Calculated properties

| Formula | Space group | Case | Theory | Remark | Result |
|---|---|---|---|---|---|
| Ti2NbSn | P42/mmc | - | PET-OMat-S (machine-learned potential) | doubtful: the cell is unstable against strain in DFT | elastic tensor component C44 15.74 GPa; polycrystalline Poisson's ratio ν (Hill average) 0.388; speed of sound (longitudinal, polycrystalline) 4.786 km/s; S-wave velocity of the polycrystalline material 2.045 km/s; elastic-constant Debye temperature TD 260.7 K |
| BaSrBiSbO6 | F-43m | - | HSE06 | - | ΔHf -2.0 eV/atom |
| Hf3Ir2PdZnIn2 | Amm2 | - | OFR2 | - | DOS within ~0.2 eV of EF 0.575 states/eV per atom |
| In2TiBr2I4 | C2/m | - | r2SCAN | - | ΔHf -1.0 eV/atom |
| VRu3 | Pm-3m | - | PBEsol | - | mean atomic volume 13 Å³/atom |
| Co2AlSi2 | P-3m1 | - | revTPSS | - | computed energy gap 0.0 eV |
| MoCo2Al | Fm-3m | - | LDA | - | DOS within ~0.2 eV of EF 1.221 states/eV per atom; ⟨vF⟩ 2.035 10⁵ m/s; near-EF spin polarization -34.87 %; largest local spin magnetic moment μ_spin 0.794 Bohr magnetons |
| Pt3PdGe4 | Pm | keeping the Pt3NiGe4 lattice | PET-OMat-S (machine-learned potential) | - | bulk elastic modulus 168 GPa |